DFT results

With r2SCAN+rVV10, we obtain for the reaction O-SiH2(NHtBu)* + N2O → O-SiH(NHtBu)(OH)* + N2 (oxidant's insertion; following O-H* + SiH2(NHtBu)2 → O-SiH2(NHtBu)* + tBuNH2; the grafted Si is bonded to one O of the surface) on (101) surface of α-cristobalite SiO$_2$ with 4.9 Q³ silanols per nm² (simulation cell of area 1.63 nm²) (remark: charges from the smooth valence density) a net charge on the reacting Si atom from Bader analysis of the transition state of 2.90 e, a net charge on the reacting H atom from Bader analysis of the transition state of -0.39 e, a net charge on the reacting N atom from Bader analysis of the transition state of 0.05 e and a net charge on the reacting O atom from Bader analysis of the transition state of -0.51 e.